{"formula": "Fe2Ac2Ge2N", "sg": "C2/m, no. 12", "xc": "r2SCAN", "main component Vzz of the EFG tensor at Ac [×10²¹ V/m²]": -9.21, "EFG asymmetry parameter η at the Ac site": 0.77, "main component Vzz of the EFG tensor at Fe [×10²¹ V/m²]": 1.84, "EFG asymmetry parameter η at the Fe site": 0.21, "main component Vzz of the EFG tensor at Ge [×10²¹ V/m²]": 4.96, "EFG asymmetry parameter η at the Ge site": 0.22}
{"formula": "ZrNb2Al", "sg": "Cmcm", "xc": "r2SCAN", "ε2^inter(0.5 eV)": 99, "ε2^inter(0.75 eV)": 61, "ε2^inter(1 eV)": 36, "ε2^inter(1.25 eV)": 33, "ε2^inter(1.5 eV)": 27, "ε2^inter(2 eV)": 20}
{"formula": "Pt12Fe3Mn", "sg": "P4/mmm, no. 123", "xc": "r2SCAN", "d ln M/d ln V": 0.48, "bulk modulus [GPa]": 243}
{"formula": "Ba3Sb2F", "sg": "Cmcm, no. 63", "xc": "r2SCAN+rVV10", "mean Bader charge on barium atoms [e]": 1.34, "mean Bader charge on antimony atoms [e]": -1.57, "mean Bader charge on fluorine atoms [e]": -0.88}
{"formula": "Rh5Mo3", "sg": "Cmmm, no. 65", "xc": "r2SCAN", "reflectance at 450 nm [%]": 69, "reflectance at 550 nm [%]": 69, "reflectance at 633 nm [%]": 71, "reflectance at 650 nm [%]": 71}
{"formula": "RhEuSr3O6", "sg": "R-3c, no. 167", "xc": "r2SCAN", "mean Bader charge on strontium atoms [e]": 1.58, "mean Bader charge on europium atoms [e]": 1.85, "mean Bader charge on rhodium atoms [e]": 1.23, "mean Bader charge on oxygen atoms [e]": -1.31}
{"formula": "TlNpO5P", "sg": "C2/c, no. 15", "xc": "r2SCAN+U", "net magnetic moment μ [Bohr magnetons per atom]": 0.4}
{"formula": "Sc6Sn2CO", "sg": "Fm-3m", "xc": "r2SCAN", "Sc 3d PDOS at EF (states/eV/Sc atom)": 0.73, "Sn 5s PDOS at EF (states/eV/Sn atom)": 0.009, "Sn 5p PDOS at EF (states/eV/Sn atom)": 0.12, "C 2p PDOS at EF (states/eV/C atom)": 0.018, "O 2p PDOS at EF (states/eV/O atom)": 0.052}